gas-phase dissociative electron attachment e⁻ + Al(OEt) → Al + OEt⁻ by r2SCAN-D4//ωB97X-D3(BJ) (remark: not checked against measurements) → 0 K thermochemical threshold energy 3.28 eV
pristine monoclinic HfO2(-111), etch step CH2F2(g) → CH2F (on 1 Hf and 1 O) + F (on 1 Hf) (CH2F2 breaking its C-F bond), 1.31 nm² cell by r2SCAN+rVV10 → interatomic F-C distance in the activated complex (bond cleaved by the reaction) 1.98 Å, lower-bound estimate of the imaginary harmonic frequency at the transition state 323 cm-1
4H-SiC [P63mc], C on Si's site next to interstitial O, 4H polytype, charge 0, on the Si site with 4 C at 1.88 to 1.89 Å and the C site with 4 Si at 1.88 to 1.90 Å, atom: O with 1 C at 1.42 Å and 2 Si at 1.61 to 1.96 Å, part of the defect by HSE06 ΔSCF on r2SCAN geometries (remark: such values missed their lab check) → O 1s core-level binding energy shift relative to substitutional O on the C site in charge state +2 -2.08 eV
RhAl [Pm-3m, cubic], neutral missing rhodium atom (VRh), removed Rh referred to the pure element by RPBE on rescaled r2SCAN geometries (remark: not checked against measurements) → E_form 1.8 eV
freestanding rutile-type TiO2 (P42/mnm) nanosheet with (100) faces and a thickness of 10 cation layers, bare by r2SCAN+rVV10 (remark: not checked against measurements; the k-mesh can miss a band edge) → E_vac − E_CBM(bulk) at the surface with the higher vacuum level 5.54 eV, electron affinity from the bulk CBM at the surface with the lower vacuum level 5.52 eV
LuAu3 [Pmmn, orthorhombic], r2SCAN structure, axes a < c < b by PBEsol + Boltzmann transport with a constant mean free path (remark: not checked against measurements) → Δρ⊥/ρ0 (orbital, averaged over three axes, Bλ = 100 T·nm) 2.9 %, Δρ⊥/ρ0 (orbital, averaged over three axes, Bλ = 1000 T·nm) 64 %, longitudinal orbital magnetoresistance Δρ/ρ at Bℓ = 100 T nm, averaged over three axes 1.3 %, longitudinal orbital magnetoresistance Δρ/ρ at Bℓ = 1000 T nm, averaged over three axes 18 %
reaction NH2* + NH* → NH3* + N* on Mo/N-terminated β-Mo2N(001) by harmonic transition-state theory on RPBE//rev-vdW-DF2 → common logarithm of the rate constant of the forward reaction in s⁻¹ per site, at 200 °C and unit coverages 4.3, common logarithm of the rate constant of the forward reaction in s⁻¹ per site, at 300 °C and unit coverages 5.8, common logarithm of the rate constant of the forward reaction in s⁻¹ per site, at 400 °C and unit coverages 6.9
gaseous SiMe3(OEt) by PBE0-D3(BJ) → electric dipole moment 0.94 D, ε_HOMO -7.56 eV, calculated HOMO–LUMO gap 7.32 eV, E_ZPE 476.3 kJ/mol, absolute entropy at 298 K (standard state) 431 J/(mol K), harmonic IR peak position of the most intense band 1157 cm-1
initially bare Si0.5Ge0.5(100), with buckled dimers (p(2×2)), after adsorbing 3.3 HF per nm², removal of one surface atom as GeH(g), 1.23 nm² cell by HSE06//r2SCAN+rVV10 (remark: not checked against measurements; an upper bound; one random arrangement of the alloy) → E_removal (easiest site found, any ligands from the surface) 5.71 eV
W-substituted Hf0.5Zr0.5O2 in the antipolar orthorhombic Pbca structure with 12.5% dopant and 6.25% compensating vacancies, both on the cation sublattice, stress-free, one quasi-random Zr14Hf12W4O64 cell by r2SCAN+rVV10 (remark: not checked against measurements; the polar phase is strongly distorted) → relative energy (polar Pca2_1 phase = 0) 4.2 meV per formula unit
bare W(110), tetrakis(ethylmethylamido)hafnium adsorbed on a full inhibitor layer of 3-hexyne (bound by hexyne → C6H9* + ½ H2; 3.4 per nm²), less one molecule per cell,, 1.48 nm² cell, gas at 10 Pa by transition-state theory on optB88-vdW//r2SCAN+rVV10 (remark: not checked against measurements; with estimated vibrations) → log10 θ_mol,eq (fractional, non-reactive) at 250 °C -5.6
non-crystalline In–Ga–Zn oxide with [In]:[Ga]:[Zn] = 1:4:1, Ga atom (neighbours O at 1.88, 1.92, 1.93, 1.95 and 1.97 Å; nearest metal Ga at 2.93 Å; 2.12 Å from the defect) at an O vacancy (charge +2; the missing O was bonded to 3 Ga; nearest metals Ga at 1.8 Å, Ga at 2.1 Å, Ga at 2.3 Å, In at 2.8 Å and Ga at 3.3 Å) by DFT-r2SCAN (remark: such values missed their lab check; a learned potential made the glass; includes a lasting rearrangement of the glass) → ⁷¹Ga quadrupolar coupling constant C_Q -14.6 MHz, EFG tensor asymmetry 0.74
Mg2TiIr5B2 [P4/mbm], r2SCAN structure by DFT-PBEsol → G/A (ballistic) across (001) 0.446 ×10¹⁵ S/m², G/A (ballistic) across (100) 0.267 ×10¹⁵ S/m², G/A (ballistic) across (110) 0.253 ×10¹⁵ S/m², G/A (ballistic) across (101) 0.434 ×10¹⁵ S/m², G/A (ballistic) across (111) 0.428 ×10¹⁵ S/m²
clean Ru(0001) surface, reaction Ru(dmpd)2 → C14H21Ru* + H* (by C-H scission; Ru(dmpd)2 = bis(2,4-dimethylpentadienyl)ruthenium) at a full inhibitor layer of acetic acid (bound by AcOH → C2H3O2* + ½ H2; 7.6 per nm²), less one molecule per cell,, 1.57 nm² cell by optB88-vdW//r2SCAN+rVV10 (remark: not checked against measurements) → apparent activation energy relative to the separated reactants 1.44 eV, activation energy from the adsorbed state 2.19 eV, increase in TS energy caused by the inhibitor, relative to the uninhibited surface, each at its best site 4.04 eV
a parallel bilayer of H-MoTe2 sliding from AbA BcB to AbA CaC stacking, at +1% biaxial strain, sites lettered from the bottom, anions in capitals by optB86b-vdW (remark: not checked against measurements; sensitive to the choice of valence shells) → shear domain wall energy (Frenkel-Kontorova model) 0.898 eV/nm, energy per unit length of a tensile strain soliton (FK model) 1.446 eV/nm, tensile domain wall thickness in the FK model 5.04 nm
H-Si(110) surface, reaction Ga(CH3)3(g) + H* → Ga(CH3)2* + CH4(g) (exchange with a surface group; the two bonds swap partners) at a surface Si atom, 1.25 nm² cell by HSE06-D3(BJ)//r2SCAN+rVV10 with a CCSD(T) cluster correction (remark: not checked against measurements) → energy barrier relative to the adsorbed reactants 1.53 eV, energy of the transition state with respect to the infinitely separated reactants 1.06 eV, backward activation energy from the adsorbed product complex 2.05 eV, overall energy barrier including desorption (largest rise from any state to a subsequent one) 1.53 eV
methylated a-SiO2 (SiOCH model) with 2.8 Si-CH3 and 1.4 OH per nm², reaction O-H* + Hf(MeCp)2Me(OMe) → O-Hf(MeCp)2Me* + MeOH (Hf(MeCp)2Me(OMe) = methoxo(methyl)bis(methylcyclopentadienyl)hafnium), 1.45 nm² cell, gas at 10 Pa by transition-state theory on r2SCAN+rVV10 (remark: this method missed its lab check on sticking probabilities; one patch of a glass that a learned potential made; the slab may have a lower form) → log10 of net reaction events per site per second at 150 °C, disregarding competing reactions 1.6, log10 of net reaction events per site per second at 250 °C, disregarding competing reactions 0.4, log10 of net reaction events per site per second at 350 °C, disregarding competing reactions -0.4, log10 of net reaction events per site per second at 450 °C, disregarding competing reactions -0.9
rock-salt MgO with 1 Be for Mg in 16 formula units, (111) film clamped to the lattice of NbN, space group Cm, pseudocubic axes a ≤ b ≤ c by DFT-PBEsol (remark: the same calculation in r2SCAN+rVV10 missed its lab check; r2SCAN+rVV10 missed a lab check of how strain shifts anatase's soft mode) → frequency of the soft mode polarized along a 317 cm-1, b-axis soft-mode frequency 317 cm-1, ω_soft (E ∥ c) 317 cm-1, fractional soft-mode contribution to ε_ion along a 0.13, soft-mode dielectric strength normalised to the sum over all polar phonons (E ∥ b) 0.14, Δε_soft/ε_ion along c 0.14
bare Mo(110), Cl atom (bonded to 3 Mo of the surface; one of 3 alike) of the adsorbed product of the step TiCl2* → TiCl* + Cl* (earlier: TiCl4 dissociates at its bond to Cl, then the fragment gives Cl to the face), coverage 0.89 per nm² by r2SCAN ΔSCF on r2SCAN+rVV10 geometries (remark: not checked against measurements; the product may have lower forms) → ΔBE(Cl 2p3/2) vs. Cl bonded to Ti in TiCl4(g) (adsorbate-free surface work function Φ added) -2.04 eV, ΔBE_initial(Cl 2p3/2) vs. Cl bonded to Ti in TiCl4(g), with Φ of the adsorbate-free surface added 0.60 eV, Cl 2p3/2 final-state shift (screening part only) vs. Ti-bonded Cl in TiCl4(g), after adding the adsorbate-free surface work function -2.64 eV
the gas-phase dissociative electron attachment e⁻ + NiI2 → NiI⁻ + I by B2GP-PLYP-D3(BJ)//ωB97X-D3(BJ) (remark: not checked against measurements; a ground state's spin is unsure; an electronic state is unsure) → 0 K thermochemical threshold energy 1.37 eV
SiClF3 adsorbate on a Ni/Si-terminated NiSi(010) slab (bulk axes b < a < c) by r2SCAN+rVV10//rev-vdW-DF2 (remark: the same calculation in rev-vdW-DF2 missed its lab check) → surface binding energy of the adsorbate, Eb (negative if bound) -0.32 eV, E_form using HF, SiH4, HCl and H2 gases as references -5.30 eV
CH-precovered Rh(111) (4.0 CH per nm²) with adsorbed CH4, 1.01 nm² cell by r2SCAN+rVV10//rev-vdW-DF2 (remark: the same calculation in rev-vdW-DF2 missed its lab check on clean surfaces; the slab's lower magnetic state isn't used) → surface binding energy of the adsorbate, Eb (negative if bound) -0.22 eV, adsorption energy penalty vs. the clean surface (positive = weaker binding) -0.01 eV
Cu [Fm-3m, cubic], Mn solute atom at the (111) surface, unreconstructed, with the A step (close-packed, with a square microfacet), on the vicinal (557) surface with terraces 12.4 Å wide, one Mn per 7.6 Å of step, with Mn as an adatom on the terrace, in an fcc hollow by DFT-PBEsol → height h above the ideal (unrelaxed) terrace 1.85 Å, shortest manganese-copper distance 2.42 Å
the gas-phase dissociation SnCl2(OEt)⁺ → SnCl(OEt)⁺ + Cl by ωB97M-V//ωB97X-D3(BJ) (remark: not checked against measurements; the ion is at best metastable) → energy change on dissociation at 0 K 2.77 eV
H3PO4-facilitated splitting of the Si–N linkage of Si(OH)3-NHSi(OH)3 (a molecular model of silicon nitride) by water in aqueous media, 3 further explicit waters, etchant at 1 mol/L, associative path by PBE0-D3(BJ)/SMD//B3LYP-D4 (remark: this method missed its lab check) → ΔGRC relative to isolated reactants (T = 25 °C) 9.6 kJ/mol, Gibbs free energy of the first transition state (Si-O bond formation) relative to the separated reactants at 25 °C 43.2 kJ/mol, G_rel of the intermediate (adduct, 25 °C, separated reactants as reference) 21.6 kJ/mol, Gibbs free energy change from the separated reactants to the product complex at 25 °C -47.6 kJ/mol
the gas-phase ion-pair formation e⁻ + SiCl2(NH2)2 → SiCl2(NH2)⁺ + NH2⁻ + e⁻ by r2SCAN-D4//ωB97X-D3(BJ) (remark: not checked against measurements) → 0 K thermochemical threshold energy 11.01 eV
N_O in amorphous In-Ga-Zn-O (In:Ga:Zn = 3:1:1), at an O site originally bonded to Zn at 1.91 Å, In at 2.02 Å, In at 2.03 Å by DD-PBE0 (remark: a learned potential made the glass; not checked against measurements, and a related check on crystals missed; a single hole may be bound too weakly; one site in one model) → defect correlation energy U_eff -0.15 eV
SiH2Br2* → SiH2Br* + Br* on the Si-terminated TaSi2(10-12) surface by r2SCAN+rVV10//rev-vdW-DF2 (remark: the same calculation in rev-vdW-DF2 missed its lab check; it probably has a faster way to split) → reaction barrier measured from the adsorbed reactant 0.15 eV, transition-state energy relative to the gas-phase reactant -0.85 eV
solid Ti(hmds)2Cl2, molecular crystal, space group P212121, 4 formula units per primitive cell by r2SCAN+rVV10//rev-vdW-DF2 (remark: the same calculation in rev-vdW-DF2 missed its lab check on differences between like compounds) → static sublimation energy without vibrational contributions 119.4 kJ/mol, subl. enthalpy (298 K, ΔE_static − 2RT approximation) 114.5 kJ/mol
Nb [Im-3m], (110) top surface, current along [1-11], single crystal with fully diffuse surfaces by r2SCAN + a Boltzmann size-effect model (remark: not checked against measurements; the phonons aren't converged) → ρ(295 K) of a square wire, w = h = 5 nm 26.4 μΩ cm, ρ(295 K) of a square wire, w = h = 10 nm 22.9 μΩ cm, ρ(295 K) of a square wire, w = h = 20 nm 21.2 μΩ cm
gaseous WF3⁻, triplet, anion of: tungsten trifluoride by ωB97X-D3(BJ) → W partial atomic charge (Hirshfeld) -0.08 e, Hirshfeld charge on each F atom -0.31 e, spin population (Hirshfeld) of the tungsten atom 1.80, Hirshfeld spin population on each F atom 0.07
one NO molecule on free-standing monolayer h-BN with a triangular nine-atom hole (six B and three N) whose 9 rim atoms each carry one H by r2SCAN+rVV10 (remark: r2SCAN+rVV10 missed its lab check on the few such cases measured) → adsorption energy (in its physisorption well on the way out, negative if bound) -0.241 eV, adsorption energy (in its physisorption well on the way in, negative if bound) -0.189 eV, barrier to pass through the sheet from its deepest physisorption well 0.176 eV